Simulation summary

Q: What does HISS give for an O vacancy in the near-interface region of crystalline monoclinic HfO2(001) on amorphous SiO2 (2.2 Å into the amorphous SiO2 from interface 1, total charge 0, reaction: Si-Si + H2O → Si-OH + H-Si) (remark: one path at one site in one model; an end point may not be fully relaxed; not checked against measurements)?
A: The energy of the initial state relative to the neutral site alone and H2O in the gas is -0.08 eV and the energy of the final state relative to the neutral site alone and H2O in the gas is -1.19 eV.

Task: estimate the r2SCAN+rVV10 result for an O vacancy near the interface of SiO2 on relaxed Si0.25Ge0.75(001) (0.1 Å into the Si0.25Ge0.75 from interface 1, total charge 0, reaction: Si-Si + H2O → Si-OH + H-Si) (remark: one path at one site in one model; not checked against measurements).
Answer: energy of the initial state relative to the neutral site alone and H2O in the gas -0.32 eV, energy of the transition state relative to the neutral site alone and H2O in the gas 1.75 eV and energy of the final state relative to the neutral site alone and H2O in the gas -0.03 eV

Task: estimate the DFT-r2SCAN result for host Hf-O bond close to the interface of an amorphous HfO2 film on amorphous In2O3 (2.0 Å into the amorphous HfO2 from interface 1, total charge 0, reaction: Hf-O + H2O → Hf-OH + H-O) (remark: one path at one site in one model; the bonds that change differ from those named; may include a change elsewhere in the stack; not checked against measurements).
Answer: energy of the initial state relative to the neutral site alone and H2O in the gas -0.09 eV, energy of the transition state relative to the neutral site alone and H2O in the gas 1.22 eV and energy of the final state relative to the neutral site alone and H2O in the gas -0.14 eV

Task: estimate the HISS result for an O vacancy near the interface of SiO2 on the (0001) and (000-1) faces of 4H-SiC (0.4 Å into the amorphous SiO2 from interface 2, the C face, (000-1), of 4H-SiC against SiO2, total charge 0, reaction: Si-C + H2O → Si-OH + H-C) (remark: one path at one site in one model; not checked against measurements).
Answer: energy of the initial state relative to the neutral site alone and H2O in the gas 1.04 eV, energy of the transition state relative to the neutral site alone and H2O in the gas 1.23 eV and energy of the final state relative to the neutral site alone and H2O in the gas -1.95 eV

Q: What does HISS give for an O vacancy near the interface of SiO2 on Si0.75Ge0.25(001) strained to Si (5.7 Å into the amorphous SiO2 from interface 1, total charge 0, reaction: Si-Si + H2O → Si-OH + H-Si) (remark: one path at one site in one model; not checked against measurements)?
A: The energy of the initial state relative to the neutral site alone and H2O in the gas is -0.23 eV, the energy of the transition state relative to the neutral site alone and H2O in the gas is 0.96 eV and the energy of the final state relative to the neutral site alone and H2O in the gas is -2.43 eV.

Task: estimate the r2SCAN+rVV10 result for an O vacancy near the interface of orthorhombic Hf0.5Zr0.5O2(100) on amorphous SiO2 (1.8 Å into the amorphous SiO2 from interface 1, total charge 0, reaction: Si-Si + H2O → Si-OH + H-Si) (remark: one path at one site in one model; the bonds that change differ from those named; not checked against measurements).
Answer: energy of the initial state relative to the neutral site alone and H2O in the gas -1.01 eV, energy of the transition state relative to the neutral site alone and H2O in the gas 1.14 eV and energy of the final state relative to the neutral site alone and H2O in the gas -0.65 eV

Q: What does r2SCAN+rVV10 give for a regular Si-N bond near the interface of nitrided SiO2 on Si(001) (1.5 Å into the amorphous SiO2 from interface 1, total charge 0, reaction: Si-N + H2O → Si-OH + H-N) (remark: one path at one site in one model; not checked against measurements)?
A: The energy of the initial state relative to the neutral site alone and H2O in the gas is 0.32 eV, the energy of the transition state relative to the neutral site alone and H2O in the gas is 1.49 eV and the energy of the final state relative to the neutral site alone and H2O in the gas is 0.54 eV.

Task: estimate the HISS result for a non-defective Al–O bond near the a-Al2O3/In2O3(001) (bixbyite) interface (0.4 Å into the amorphous Al2O3 from interface 1, total charge 0, reaction: Al-O + H2O → Al-OH + H-O) (remark: one path at one site in one model; the bonds that change differ from those named; an end point may not be fully relaxed; the path dips below its start; not checked against measurements).
Answer: energy of the initial state relative to the neutral site alone and H2O in the gas 0.16 eV

Task: estimate the DFT-r2SCAN result for vacant O site near the junction of Si4O5N2 with the (001) surface of Si (0.3 Å into the amorphous Si4O5N2 from interface 1, total charge 0, reaction: Si-Si + H2O → Si-OH + H-Si) (remark: one path at one site in one model; an end point may not be fully relaxed; the path dips below its start; not checked against measurements).
Answer: energy of the initial state relative to the neutral site alone and H2O in the gas 1.07 eV

Q: What does DFT-r2SCAN give for host Si-O bond close to the interface of an amorphous SiO2 film on amorphous InGaZnO4 (0.1 Å into the amorphous InGaZnO4 from interface 2, total charge 0, reaction: Si-O + H2O → Si-OH + H-O) (remark: one path at one site in one model; not checked against measurements)?
A: The energy of the initial state relative to the neutral site alone and H2O in the gas is 0.21 eV and the energy of the transition state relative to the neutral site alone and H2O in the gas is 1.76 eV.

Task: estimate the r2SCAN+rVV10 result for a regular Hf-O bond near the interface of HfO2/nitrided SiO2 on Si(001) (1.1 Å into the amorphous SiO2 from interface 2, the first interface of SiO2 with HfO2, total charge 0, reaction: Hf-O + H2O → Hf-OH + H-O) (remark: one path at one site in one model; not checked against measurements).
Answer: energy of the initial state relative to the neutral site alone and H2O in the gas -0.62 eV and energy of the transition state relative to the neutral site alone and H2O in the gas 1.46 eV